DFT results

| crystal | symmetry | case | method | remark | result |
|---|---|---|---|---|---|
| O_i point defect near the interface of a-HfO₂ on a-SiO₂ | - | 6.0 Å into the amorphous HfO2 from interface 1, bonded to 2 O at charge +2, bonded to 3 Hf at charge -2 | DFT-HSE06 | one site in one model; shallow levels aren't counted; includes a wider rearrangement of the stack; the defect moves or rebonds away from this site; its depth differs with its charge | stable charge with the Fermi level at the VBM of amorphous HfO2 2 e; stable charge with the Fermi level at the CBM of amorphous HfO2 -2 e |
| reaction MoO2(acac)2* + H* → MoO2(acac)* + Hacac* on Mo(111) | - | Hacac: acetylacetone (enol), acac: acetylacetonate | r2SCAN+rVV10//rev-vdW-DF2 | the same calculation in rev-vdW-DF2 missed its lab check; probably too high; only an estimate, as no saddle converged | activation barrier from the separately adsorbed reactants 1.12 eV |
| ZrS₂ under HfSSe (S-Hf-Se from the bottom), AbC BaC-stacked bilayer | - | sites lettered from the bottom, anions in capitals, strained to a common lattice | HSE06-D3(BJ) on r2SCAN+rVV10 geometries | not checked against measurements | electrostatic potential step (vacuum above minus below) -43.4 mV |
| HfO₂ | Pca2₁ | Si substituting for Hf paired with La substituting for Hf (Si_Hf–La_Hf), charge 0, spin 1/2, about C1 symmetry, nucleus: Si with 4 O at 1.66 to 1.70 Å, part of the defect, 3.01 Å from the atom with the most spin | PBEsol on HSE06 geometries | a lower, rearranged state exists; the electron may be partly the host's own | net spin on the atom (in its Voronoi cell) -0.001 electrons |
| carbon on the oxygen site near the interface of a-HfO₂ on a-InGaZnO₄ | - | 3.1 Å into the amorphous InGaZnO4 from interface 1 | DFT-r2SCAN | one site in one model; one charge is only metastable; the glass itself may hold the carrier; includes a wider rearrangement of the stack; an unsure charge correction; its depth differs with its charge; the same calculation in HSE06 missed its lab check | transition level above valence band of amorphous InGaZnO4 (+6/+4) 2.44 eV; transition level above valence band of amorphous InGaZnO4 (+6/+2) 2.18 eV |
| chlorine-doped 2H-WSe₂ (P63/mmc) at a doping level of 6.7×10²⁰ atoms/cm³ (2.08% Se-site substitution) | - | bulk layered crystal, periodic array of neutral dopants, at the undoped r2SCAN+rVV10 lattice, no spin-orbit coupling | LAK on r2SCAN+rVV10 geometries | not checked against measurements | share of the conduction band edge on Cl 1.5 %; spin splitting of the conduction band edge (minority minus majority) 0.016 eV |
| Nb3Al | Pm-3n | free-standing 0.59 nm diameter [100] nanowire, 8 atoms per repeat, as Al2Nb6 | DFT-r2SCAN | this method missed its lab check on elements' work functions; magnetic here, unlike the bulk, perhaps spuriously | work function 3.73 eV |
| amorphous Al2O3 between TaN(001) electrodes | - | Ta atom (bonded to 5 N at 2.15 to 2.30 Å and 1 Al at 2.71 Å; in the electrode's outer plane) in a stack | DFT-r2SCAN | one small model of the interface; the stack has a lower, rebuilt form | Bader charge of Ta (ground state) 1.55 e |
| cluster of 5 Pd atoms on Ag(111) | - | lowest form found, unreacted with the surface | DFT-PBEsol | the same calculation in r2SCAN+rVV10 missed its lab check; rests on an intact structure that is metastable against reacting with the surface | binding energy per atom against isolated adatoms (positive if bound) 0.59 eV; energy to detach one atom as an isolated adatom 0.88 eV; energy per atom relative to the bulk metal 0.88 eV; binding energy per atom against free atoms (positive if bound) 3.57 eV; energy to split into adsorbed clusters of 3 and 2 atoms 1.24 eV |
| AlNi | Pm3̄m | vacancy-mediated Ir diffusion, on Ni's site, paired with a vacancy of Ni, rich limits set by the pure elements or spontaneous vacancies, ignoring other compounds | optB86b-vdW on r2SCAN geometries | the same calculation in r2SCAN missed its lab check; diffusion in real samples may be far faster | activation energy of diffusion with equilibrium vacancies (Ni-rich) 4.27 eV; activation energy of diffusion with equilibrium vacancies (Al-rich) 3.21 eV |
| a-In–Ga–Zn–O with cation ratio In:Ga:Zn = 2:1:1 | - | In atom (bonded to 6 O at 2.08 to 2.28 Å), defect-free, quenched sample 8 | LAK on r2SCAN geometries | such values missed their lab check, which had only other elements; a learned potential made the glass | quadrupole coupling C_Q of ¹¹⁵In 104 MHz |
| a-In–Ga–Zn–O with cation ratio In:Ga:Zn = 2:3:1 | - | Ga atom (neighbours O at 1.82, 1.83 and 1.86 Å; H at 1.64 Å; nearest metal Ga at 3.01 Å; 1.64 Å from the defect) at an O vacancy holding two H (charge +2; as one H on metal and a hydroxyl; the missing O was bonded to 1 In and 2 Ga; nearest metals Ga at 1.9 Å, In at 1.9 Å, Ga at 3.1 Å, Ga at 3.2 Å and Ga at 3.6 Å) | DFT-r2SCAN | not checked against measurements; a learned potential made the glass; includes a lasting rearrangement of the glass; without the cell's charged background, about 0.2 eV higher per unit of positive charge; with the core hole its sign may differ | initial-state Ga 1s binding-energy shift (relative to its element's mean in the defect-free film) 0.55 eV; initial-state Ga 1s binding-energy shift (relative to the same atom without the defect) 0.46 eV |
| amorphous ZnSnO3 | - | reaction Zn-O + H2O → Zn-OH + H-O of one molecule with one Zn-O bond, at one 2.06 Å bond picked as typical, with the attacked Zn bonded to 5 O, and the leaving O to 2 Sn and 2 Zn at angles of 104°, 109° and 110° to the bond | transition-state theory on r2SCAN+rVV10 | not checked against measurements; a learned potential made the glass; other bonds change too; the search is unsure in glasses with a metal; the highest of 2 saddles; the H passes by way of another atom; the energy may include a settling of the glass; a higher saddle may lie on the way; no tunnelling or back reaction | log10 of the rate per bond in s⁻¹ (in equilibrium with the gas at 1 bar, 400 °C) -5.2; log10 of the rate per bond in s⁻¹ (in equilibrium with the gas at 1 bar, 900 °C) -0.9 |
| amorphous Ga-Zn oxide (Ga:Zn = 1:5) | - | Zn atom (bonded to 4 O; 3.07 Å from the defect) at interstitial H (charge -1; as H on metal; nearest metals Zn at 1.6 Å, Zn at 1.7 Å, Zn at 2.4 Å, Zn at 2.4 Å and Zn at 3.0 Å) | LAK on r2SCAN geometries | such values missed their lab check; a learned potential made the glass; usually not the lowest form at this charge | quadrupole coupling C_Q of ⁶⁷Zn -19.7 MHz |
| HfZrO4 | Pc | C on O's site next to La on Zr's site, polar orthorhombic phase, Hf and Zr in alternate (001) planes, charge -1, at a 4-fold site of O, C1 symmetry, local vibrational mode: the only one, an asymmetric Hf-C-Zr stretch | DFT-r2SCAN | its lab check passed, but had no case like this | harmonic wavenumber 866 cm-1; harmonic wavenumber (¹³C in place of ¹²C at the defect's C) 837 cm-1 |
| amorphous In-Zn oxide (In:Zn = 2:1) | - | 15 O atoms (those within 4 Å of the defect) at an O vacancy holding one H (charge -1; as H on metal; the missing O was bonded to 3 In; nearest metals In at 1.7 Å, In at 2.3 Å, In at 2.5 Å, In at 3.0 Å and In at 3.0 Å) | DFT-r2SCAN | not checked against measurements; a learned potential made the glass; the structure isn't a minimum in HSE06; it may ionize in a larger cell; metals trap two of the electrons, and in HSE06 such forms are almost never as stable as charge +1; without the cell's charged background, about 0.2 eV higher per unit of positive charge | mean initial-state O 1s binding-energy shift (relative to the same atoms without the defect) -0.13 eV |
| the aqueous cleavage of the Ta-O bond of TaO(OH)2-OTaO(OH)2 (a cluster model of Ta2O5) by water | - | 3 further explicit waters, in pure water, hydrolysis | ωB97M-V/SMD//B3LYP-D4 | this method missed its lab check; the metal has fewer neighbors than in many solids, so may react far more easily than its film; the metal may hold too few waters; ωB97M-V's barriers on metals are below measured ones; forms with a further bridge, which can be much lower, were left out | Gibbs energy barrier at 25 °C (largest rise from the reactants or any minimum reached first) 56.1 kJ/mol; log10 of the Eyring rate per bond in s⁻¹ (25 °C, in pure water) 3.0 |
| one Zr atom on free-standing monolayer 1H-MoSe2 with one Se vacancy in the upper face | - | where it lands from below | r2SCAN+rVV10 | - | Bader charge of Zr 1.27 e; Hirshfeld moment of Zr 1.64 μB; net spin moment 4 μB; shortest Zr-Se distance 2.59 Å; shortest Zr-Mo distance 3.24 Å |
| Ru(0001), with a quarter layer of O in hcp hollows (2×2) | - | band of the C-H stretch of CH bonded to two C and Pt (the higher in wavenumber of 2 such; 3 modes per cell) at the reacting site after the step Pt(MeCp)Me3 → Pt(MeCp)Me2* + Me*, 1.0 nm² cell | rev-vdW-DF2 | not checked against measurements; the product may have lower forms | infrared intensity (per cell, field normal to the surface) 2.0 km/mol |
| α-Al₂O₃ | - | Nb substituting for Al (Nb_Al), net spin 1 μB at charge +1 and 2 μB at charge 0 | DFT-r2SCAN | from an extrapolated curve; such barriers missed their lab check, and real ones can be far lower | classical capture barrier from the configuration-coordinate curves (hole capture at charge 0) 1.96 eV |
| SiH₄(ads) on Si-terminated t-MoSi₂(112) (I precoverage = 5.6 nm⁻²) | - | 1.24 nm² cell | RPBE//rev-vdW-DF2 | the same calculation in rev-vdW-DF2 missed its lab check on clean surfaces; the surface itself rearranges; the search may have missed a lower arrangement of the layer | adsorption energy (negative if bound) 0.25 eV; change in adsorption energy from the clean surface (positive if weaker) 0.14 eV |
| α-cristobalite SiO₂(101) surface with 4.9 single silanol groups per nm² | - | band of the Si-O stretch of OH bonded to Si (2 modes per cell) at the reacting site after the step Hf-O-H* + InMe3 → Hf-O-InMe2* + CH4 (earlier: HfCl4 binds at O-H and loses Cl as HCl, then H2O replaces the grafted group's Cl with OH, releasing HCl (three times)), 1.6 nm² cell | rev-vdW-DF2 | not checked against measurements; the product may have lower forms | infrared intensity (per cell, field normal to the surface) 99 km/mol |
| first transition state in the aqueous cleavage of the Si-P bond of SiH2(OH)-PH2 (a cluster model of phosphorus-doped silicon) by HF2⁻ with NH4⁺ | - | 3 further explicit waters, etchant at 1 mol/L, its parts already together, associative path; at this point: Si-F forms and 2 H transfers | B3LYP-D4/C-PCM | - | Si-P distance (bond to the leaving group) 2.269 Å; magnitude of the imaginary frequency 139 cm-1; Si-F distance (forming bond) 2.492 Å; angle between the forming bond and the bond to the leaving group 77 degrees |
| a-In–Ga–Zn–O with cation ratio In:Ga:Zn = 3:2:1 | - | O atom (bonded to 3 Ga at 1.88 to 2.05 Å), defect-free, quenched sample 3 | LAK on r2SCAN geometries | such values missed their lab check; a learned potential made the glass | quadrupole coupling C_Q of ¹⁷O 4.62 MHz |
| AlN | - | Mn substituting for Al (Mn_Al), charge -1, spin 5/2, about C3v symmetry, nucleus: N with 4 Al at 1.89 to 1.90 Å, 3.09 Å from the atom with the most spin | DD-PBE0 on HSE06 geometries | - | isotropic ¹⁴N hyperfine coupling a 0.91 MHz; axial ¹⁴N hyperfine coupling b (A∥ = a + 2b) 0.29 MHz; quadrupole coupling eQVzz/h of ¹⁴N -0.02 MHz; net spin on the atom (in its Voronoi cell) 0.015 electrons |
| aqueous conversion of [GeF(OH)(H2O)2] (seesaw, singlet) to [GeF(OH)] (bent, singlet) | - | balanced by liquid water | ωB97M-V/SMD//B3LYP-D4 with no outer waters | not checked against measurements | standard Gibbs energy change at 25 °C -1.8 kJ/mol |
| Si₂N₂O | Cmc2₁ | Co substituting for Si (Co_Si), charge -2, spin 3/2, about C1 symmetry, nucleus: Si with 1 O at 1.64 Å and 3 N at 1.65 to 1.75 Å, 3.16 Å from the atom with the most spin | DFT-HSE06 | - | net spin on the atom (in its Voronoi cell) 0.007 electrons; net p spin on the atom (in its PAW sphere) 0.002 electrons; net d spin on the atom (in its PAW sphere) 0.003 electrons |
| reaction Sc(N(CH3)2)3* → Sc(CH3NCH2)(N(CH3)2)2* + H* on Al/Sc-terminated Al3Sc(111) precovered with 5.4 C2H5 per nm² | - | 2.03 nm² cell | harmonic transition-state theory on r2SCAN+rVV10//rev-vdW-DF2 | the same calculation in rev-vdW-DF2 missed its lab check on clean surfaces' barriers; the barrier may be too high, as the path starts above the reactants' lowest state; may be too fast, as any rise to the separated fragments isn't counted | log10 of the forward rate constant in s⁻¹ (200 °C) 0.1; log10 of the forward rate constant in s⁻¹ (300 °C) 2.3; log10 of the forward rate constant in s⁻¹ (400 °C) 3.8; log10 of the reaction probability per collision from the gas (300 °C, if the layer doesn't block it) -6.7 |
| amorphous In-Zn oxide (In:Zn = 1:3) | - | O atom (bonded to 2 In and 2 Zn; 3.21 Å from the defect) at interstitial H (charge -1; as a hydroxyl; nearest metals Zn at 2.4 Å, Zn at 2.4 Å, Zn at 2.7 Å, Zn at 2.8 Å and Zn at 2.9 Å) | HSE06 on r2SCAN geometries | such values missed their lab check; a learned potential made the glass; it may ionize in a larger cell; metals trap two of the electrons, and in HSE06 such forms are almost never as stable as charge +1; includes a lasting rearrangement of the glass | quadrupole coupling C_Q of ¹⁷O -2.27 MHz |
| interstitial Nb in a-SiCN:H with 39 at.% H | - | charge 0, mean over cells' lowest sites | DD-PBE0 on r2SCAN geometries | not checked against measurements; the glass is a bond-switching model | solution energy (against a free Nb atom) -4.00 eV |
| β-Si3N4(0001) with 6.0 NH2 and 6.0 NH per nm² | - | C atom (in a molecule with no bond to the surface; bonded to 3 H and C; one of 4 alike) of intact adsorbed Hf(NEtMe)4, coverage 0.67 per nm² | r2SCAN on r2SCAN+rVV10 geometries | - | Bader charge of C (ground state) 0.05 e; Bader charge of C (with the core hole, counting its charge) -1.06 e; adsorbate's gain of Bader electrons with the core hole (which overstates the charge transfer) 0.05; range of the initial-state C 1s shifts over the like atoms (highest less lowest) 0.26 eV |
| interstitial H in amorphous In-Mg oxide (In:Mg = 5:1) | - | - | DFT-r2SCAN | a learned potential made the glass; not checked against measurements; leaves out levels buried in the valence band; some of its traps are shallow in r2SCAN, and may ionise in a larger cell | standard deviation over sites of the filled Kohn-Sham defect level (charge -1, as a hydroxyl beside two trapped electrons) 0.32 eV |